DFT results

## amorphous In-Ga-Zn oxide (In:Ga:Zn = 1:2:1), O atom (bonded to 2 Ga and 1 Zn; 3.33 Å from the defect) at interstitial H (charge +1; as a hydroxyl; nearest metals Ga at 2.5 Å, Ga at 2.5 Å, Zn at 2.9 Å, In at 3.0 Å and In at 4.0 Å)
LAK on r2SCAN geometries results
remark: such values missed their lab check; a learned potential made the glass; includes a lasting rearrangement of the glass; the sign means little, as η is near 1
NQCC C_Q for ¹⁷O: -4.58 MHz

## hydroxylated rutile SnO2(110) with surface densities of 4.7 terminal and 4.7 bridging OH per nm², Ga atom (in C4H10Ga; bonded to 2 C, and to 2 O of the surface) of the adsorbed product of the step O-H* + GaEt3 → O-GaEt2* + C2H6, surface coverage 0.78 nm⁻²
r2SCAN ΔSCF on r2SCAN+rVV10 geometries results
remark: its lab check passed, but had no case like this; its calibration, in a metal, may not carry over; the product may have lower forms
Ga 2p3/2 BE (vs. E_vac of the adsorbate-free surface, one-point calibration to experiment): 1122.05 eV

## 3-atom iron nucleus on the clean AlN(10-10) surface, before reaction with the surface
rev-vdW-DF2 results
remark: the same calculation in r2SCAN+rVV10 missed its lab check; the heaped form may be barely stable, or a saddle
total energy difference, heaped or upright configuration minus flat-lying configuration: 1.05 eV

## hydroxylated (101) surface of α-cristobalite SiO2, 4.9 OH nm⁻², all single silanols, reaction O-Cu(dmap)* + N2H4 → O-Cu(NHNH2)* + Hdmap (co-reactant's ligand exchange; following O-H* + Cu(dmap)2 → O-Cu(dmap)* + Hdmap; the grafted Cu is bonded to one O and one OH of the surface; dmap = 1-dimethylamino-2-propoxo), surface cell area 1.63 nm²
ωB97M-V//r2SCAN+rVV10 results
remark: not checked against measurements; the reference surface relaxed to a lower form
adsorption energy before reaction (negative if bound): -0.92 eV
ΔE_rxn from the separated reactants to the separated products: 1.17 eV
E(separated products, best site found) − E(separated reactants): 0.80 eV
ΔE_rxn from the separated reactants to the adsorbed products, prior to desorption: 0.24 eV
energy required to desorb the gaseous product: 0.93 eV

## amorphous InGaZnO4 surface with 6.9 OH groups per nm², band of the Si-O stretch of O bonded to Ga and Si (mixed with the Ga-O stretch of O bonded to Ga and Si; one mode per cell) at the reacting site before the step O-H* + O-SiH3* → (O)2SiH2* + H2 (earlier: SiH3(NiPr2) binds at O-H and loses NiPr2 as HNiPr2), 1.2 nm² supercell
rev-vdW-DF2 results
remark: one small patch, and a learned potential made the glass
average length of the bonds undergoing the stretching vibration: 1.639 Å

## reaction AlH2(dmap)* → AlH(dmap)* + H* on Al-terminated NiAl(100), dmap: 1-dimethylamino-2-propoxide
harmonic transition-state theory on optB88-vdW//rev-vdW-DF2 results
remark: the same calculation in rev-vdW-DF2 missed its lab check on barriers
log10(kf/s⁻¹) at 200 °C: 8.2
log10(kf/s⁻¹) at 300 °C: 9.1
log10(kf/s⁻¹) at 400 °C: 9.7
log10 of the site-normalized backward rate constant in s⁻¹ at unit coverages, 300 °C: 9.4
log10 of the reactive sticking coefficient at 300 °C: 0.0

## cubic Y2O3, (V_Y–V_O) defect complex, charge 0, spin 1/2, on the Y site with 6 O at a mean 2.28 Å, about C1 symmetry, nucleus: O with 3 Y at 2.18 to 2.21 Å, 3.18 Å from the atom with the most spin
r2SCAN on HSE06 geometries results
remark: this charge is never the stable one
¹⁷O NQCC: -1.02 MHz
net spin within the atom's Voronoi cell: 0.047 electrons

## anatase (TiO2), interstitial Hf (Hf_i) diffusion, path: the lowest for long-range travel, charge +4
HSE06 results
remark: not checked against measurements
lowest eigenvalue of the saddle-point elastic dipole tensor relative to the orientation-averaged ground state (positive for lattice expansion): -13.0 eV
intermediate principal component of the activation elastic dipole, saddle point minus orientation-averaged ground state (positive if it expands the crystal): -3.2 eV
largest principal value of the saddle-point elastic dipole tensor relative to the orientationally averaged ground-state dipole tensor (positive for lattice expansion): 6.0 eV

## CoSi(001) (B20) / TaN(111) (B1, N-terminated, 7 atomic planes) / CoSi(001) (B20) stack, stack listed bottom to top, 5:12:5 surface unit cells, maximum strain 2.7%, twist between close-packed rows of successive crystals 7° then 7°
r2SCAN results
remark: an idealized interface; a layer is distorted or partly rebuilt
interlayer spacing at the bottom CoSi/TaN interface: 2.78 Å
smallest silicon-tantalum distance between the lower CoSi and the TaN: 2.56 Å
smallest cobalt-nitrogen distance between the lower CoSi and the TaN: 2.05 Å

## gas-phase oxidative addition MoHCp(CO)2 + H2 → MoH3Cp(CO)2
ωB97M-V//ωB97X-D3(BJ) results
remark: this method missed its lab check on transition metals' reaction enthalpies
enthalpy of reaction at 298 K: -109.4 kJ mol⁻¹
reaction Gibbs energy ΔrG at 100 °C and 1 bar: -62.9 kJ mol⁻¹
reaction Gibbs energy ΔrG at 200 °C and 1 bar: -50.1 kJ mol⁻¹
reaction Gibbs energy ΔrG at 300 °C and 1 bar: -37.2 kJ mol⁻¹
reaction Gibbs energy ΔrG at 400 °C and 1 bar: -24.3 kJ mol⁻¹

## amorphous gallium zinc oxide with an atomic Ga:Zn ratio of 2:1, O atom (bonded to 3 Ga; 2.79 Å from the defect) (the higher in shift of 2 such) at an O vacancy with two H 3.4 and 5.8 Å away (charge +2; as one H on metal and a hydroxyl; the missing O was bonded to 2 Ga and 1 Zn; the metals nearest to the vacant site are Ga at 1.7 Å, Ga at 2.0 Å, Zn at 2.2 Å, Ga at 3.3 Å and Zn at 3.4 Å)
r2SCAN results
remark: not checked against measurements; a learned potential made the glass; includes a lasting rearrangement of the glass; without the cell's charged background, about 0.2 eV higher per unit of positive charge; with the core hole its sign may differ
initial-state chemical shift of the O 1s binding energy from its mean in the defect-free film: 0.83 eV
initial-state oxygen 1s core-electron binding energy minus that of the same atom without the defect: 0.09 eV

## IrAl in Pm-3m, Sb on Ir's site
optB86b-vdW on r2SCAN geometries results
remark: not checked against measurements; may not be converged with the cell's size
heat of solution of antimony (references: bulk Sb and bulk Ir): 5.12 eV

## dimerized Ge(100)-(2×1) with one terminal Ge-H bond per dimer atom, etch step (*Ge)2(*GeH)GeH + F2(g) → (*Ge)(*GeH)GeHF + *GeF (F2 breaking the Ge-Ge back bond), 1.28 nm² supercell
r2SCAN+rVV10 results
d(Ge–F), shorter of the two new bonds, product: 1.76 Å
new Ge–F bond length in the final state, longer of the two: 1.80 Å

## dissociation of adsorbed HCN into adsorbed CN and H on Rh(100)
r2SCAN+rVV10//rev-vdW-DF2 results
remark: not checked against measurements
reaction energy at infinite separation of the adsorbed species: -0.23 eV

## 4H-SiC(11-20), clean before adsorbing 3.7 Br nm⁻², surface unit cell of 1.07 nm²
r2SCAN+rVV10 results
remark: from a provisional projection
initial mean ICOHP of intact Si–C backbonds, surface Si later bonded to 1 added Br: -8.46 eV
bond-averaged ICOHP for intact back bonds from surface Si with 1 added Br to neighboring C, after modification: -7.46 eV

## Ti substituting for W at the coincidence interface of tetragonal WSi2(110) with Ti-terminated TiN(111), one solute atom per 0.71 nm², matched at 4:9 surface cells, rotated by 0.2°, TiN strained by 1.2% and 0.4%
PBEsol results
remark: the same calculation in r2SCAN missed its lab check; an idealized interface, with no sites tried inside the TiN; the conductor would break within itself first
ΔW_sep per solute atom (Rice-Wang), solute on the WSi2 fracture surface, negative for embrittlement: -0.52 eV

## migration of atomic silicon into the Al-terminated (001) face of θ-phase CuAl2, 1.4 Si atoms/nm² coverage, out of the favoured surface site into the favoured site 2.15 to 5 Å below the surface
BEEF-vdW + harmonic transition-state theory on rescaled rev-vdW-DF2 geometries and vibrations results
remark: not checked against measurements; rough, as the saddle is mainly a motion of other atoms; the saddle leads to a state with a displaced host atom
log10 k (k in s⁻¹) at 200 °C: -7.9
log10 k (k in s⁻¹) at 300 °C: -4.4
log10 k (k in s⁻¹) at 400 °C: -1.8

## Cd-alloyed rock-salt MgO containing 8 Cd in place of Mg per 16 formula units, constant-strain, single-domain values at 0 K for one stress-free quasirandom P1 structure, pseudocubic axes ordered a ≤ b ≤ c
r2SCAN+rVV10 with PBEsol's Born charges and ε∞ results
remark: not checked against measurements; r2SCAN+rVV10 misses the rise in permittivity seen in real (Be,Mg)O films
dielectric constant along c between fields of ±1 MV/cm: 27.2
dielectric polarization induced by a c-axis bias of 1 MV/cm of the stiffer polarity: 2.27 μC/cm2
U_stored (1 MV/cm, E ∥ c, stiffer polarity): 1.11 J/cm³
polarization change ΔP from 0 to 1 MV/cm along the softer of the ±c directions: 2.37 μC/cm2
ESD at 1 MV/cm (along c, softer polarity): 1.17 J/cm³

## amorphous indium gallium zinc oxide with an atomic ratio of In:Ga:Zn = 1:4:1, O atom (of a hydroxyl; neighbours Ga at 1.87 Å (which has 5 O), Ga at 1.98 Å (5 O); H at 0.964 Å; 0.96 Å from the defect) at interstitial H (charge +1; as a hydroxyl; nearest metals Ga at 2.5 Å, Ga at 2.5 Å, Ga at 2.8 Å, Ga at 2.8 Å and In at 3.0 Å)
LAK with a full core hole on r2SCAN geometries results
remark: such values missed their lab check; a learned potential made the glass
O K-edge XAS onset shift vs. the same atom in the defect-free structure: 1.81 eV
change in oxygen K-edge X-ray absorption centroid energy from that of the same atom without the defect: 0.78 eV

## Ti diffusion along the Σ5 (001) twist grain boundary in fcc Al
PBEsol results
remark: the same calculation in r2SCAN missed its lab check
E(substitutional Ti) − E(most stable Ti state there): 0.00 eV
substitutional titanium–aluminum vacancy pair energy relative to the most stable titanium state there: 0.61 eV
E(Ti interstitial or interstitialcy) − E(most stable Ti state there): 1.00 eV

## clean GaSb(110), neutral B atom on Ga's site, 1.58 nm² cell
r2SCAN+rVV10 results
average length of the bonds to the host lattice formed by boron in the topmost atomic plane: 2.26 Å
bond length averaged over all bonds from a second-atomic-layer B atom to the host lattice: 2.34 Å
mean distance from B in the third atomic layer to its bonded host neighbours: 2.35 Å
d̄_B-host, fourth atomic layer: 2.36 Å
average bond length between a B atom in the sixth atomic layer and its host neighbors: 2.37 Å

## otherwise clean InP(110) surface, reaction Al(CH3)2* → AlCH3* + CH3* (decomposition of an adsorbed fragment; the group's CH3 moves to a surface In atom that is bonded to its site, and its Al atom bonds to a surface P atom that is two bonds from its site) at two bonded surface atoms (In-CH3 and P-Al(CH3)2), surface cell area 1.47 nm²
r2SCAN+rVV10 results
remark: this method missed its lab check on barriers; the surface rearranged as it relaxed
activation energy from the start of the reaction path: 0.75 eV
energy barrier of the reverse step: 0.33 eV

## zinc blende Si0.5Ge0.5, (V_Ge–P_Ge) defect complex, atomically ordered alloy, net magnetization 0 μB/cell (q = +1), 1 μB/cell (q = 0), metastable structure at q = 0
DD-r2SCAN results
remark: the same atoms are lower as another defect
(0/+1) donor level above the valence band: 0.12 eV
(0/+1) donor level below the conduction band: 0.98 eV

## amorphous indium gallium oxide with an atomic In:Ga ratio of 1:5, O atom (neighbours Ga at 1.85 Å (which has 4 O), Ga at 1.87 Å (4 O), Ga at 2.04 Å (5 O); 2.33 Å from the defect) at interstitial H (charge -1; as H on metal; nearest metals Ga at 1.5 Å, Ga at 2.7 Å, Ga at 2.9 Å, In at 3.2 Å and Ga at 3.3 Å)
HSE06 ΔSCF on r2SCAN geometries results
remark: not checked against measurements; a learned potential made the glass; usually not the lowest form at this charge; includes a lasting rearrangement of the glass; without the cell's charged background, about 0.2 eV higher per unit of positive charge
O 1s chemical shift in binding energy, referenced to the average of all O sites in the defect-free film: -0.22 eV

## regular Al-O bond near the interface of Al2O3 on Si(001), 1.8 Å into the amorphous Al2O3 from interface 1, the upper (001) face of Si against Al2O3, total charge 0, reaction: Al-O + H2 → Al-H + H-O
r2SCAN+rVV10 results
remark: one path at one site in one model; not checked against measurements
energy barrier from the initial state to the transition state: 1.45 eV
ETS − EFS: 0.46 eV
energy difference between final and initial states, E_f − Ei: 0.99 eV

## regular O atom (as a self-trapping site) near the interface of SiO2 on the polar faces of 4H-SiC (model 3), 1.0 Å into the amorphous SiO2 from interface 1, the Si face, (0001), of 4H-SiC against SiO2, at a site bonded to 2 Si, Fermi level at the VBM of 4H-SiC
HISS results
remark: one site in one model; not checked against measurements
formation energy relative to the as-built neutral site at charge 0: 0.00 eV

## amorphous In-Ga-Zn oxide (In:Ga:Zn = 3:2:1), O atom (bonded to 1 In, 1 Ga and 2 Zn at 1.87 to 2.16 Å), defect-free, quenched sample 4
HSE06 on r2SCAN geometries results
remark: such values missed their lab check; a learned potential made the glass
NQCC C_Q for ¹⁷O: 2.73 MHz

## bilayer of BP on WSSe in AbA Ca stacking (sites lettered from the bottom, anions upper case, WSSe as Se-W-S from the bottom), stacking order: bottom → top, anions: uppercase, in-plane lattices: strained to match
HSE06-D3(BJ) on r2SCAN+rVV10 geometries results
remark: not checked against measurements; sensitive to the layer spacing, which this method didn't relax
energy referenced to the AbA Bc stacking configuration: 50.79 meV per unit cell

## Cl solute at the Mo(110)∥BLG coincidence-lattice interface, one solute in every 1.12 nm², 16:22 surface cells coincident, 6.2° twist, graphene lattice strained by -0.1% and -2.6%
r2SCAN+rVV10 results
remark: not checked against measurements; an idealized interface, with no sites tried inside the graphene; a lower, rearranged form isn't counted
ΔE_seg^s, bulk Mo substitutional site → Mo fracture surface (negative if segregation is favored): -6.33 eV

## GaN:Ti (P63mc, [Ti] = 1.2×10²¹ cm⁻³, 2.78% of Ga sites), q = 0 dopants in a periodic supercell, undoped-host r2SCAN lattice parameters, site symmetry Cs, scalar-relativistic
TASK on r2SCAN geometries results
remark: the same calculation in HSE06 missed its lab check; another form is close in energy, and other methods may prefer it; dopant states pin the Fermi level, so the carrier count is an estimate
calculated doping-induced band gap change between the host-like band edges: 0.114 eV

## amorphous In-Ga-Zn oxide (In:Ga:Zn = 2:2:1), O atom (neighbours Ga at 1.86 Å (which has 4 O), Zn at 1.95 Å (4 O), Zn at 1.97 Å (4 O)), defect-free, quenched sample 5, 1 eV broadening, energy scale calibrated to ZnO's measured peak
LAK with a full core hole on r2SCAN geometries results
remark: not checked against measurements; a learned potential made the glass
X-ray absorption cross-section σ at O K-edge peak 1 of 2: 0.97 Mb
O K-edge XAS intensity at the top of peak 2 of 2 (as a cross section): 0.85 Mb

## the gas-phase protolysis Ru(CH3)Cp(CO)2 + HI → Ru(CH3)I(CO)2 + CpH
ωB97M-V//ωB97X-D3(BJ) results
Eckart tunnelling correction κ for the highest-energy TS at 100 °C: 1.1
Eckart tunnelling correction κ for the highest-energy TS at 200 °C: 1.1
Eckart tunnelling correction κ for the highest-energy TS at 300 °C: 1
Eckart tunnelling correction κ for the highest-energy TS at 400 °C: 1